2H-AlN, Pd(Al) center, charge -2, spin 1/2, about Cs symmetry, nucleus: Al with 4 N at 1.82 to 1.91 Å, 3.11 Å from the atom with the most spin, mean of 2 alike by HSE (remark: the isotropic part lacks core polarization) => ²⁷Al Fermi contact coupling A_iso 2.06 MHz, ²⁷Al anisotropic hyperfine constant b (A∥ = a + 2b) -0.58 MHz